Simulation summary

At the r²SCAN+rVV10//rev-vdW-DF2 level, (CH3)3CNH2 adsorbed on Ru(0001) precovered with 2.5 acac per nm² (1.59 nm² cell, acac: acetylacetonate) (remark: the same calculation in rev-vdW-DF2 missed its lab check on clean surfaces; the clean surface's cell may differ in width) shows a ΔE$_{ads}$ relative to the clean surface (positive = weaker adsorption) of 0.56 eV.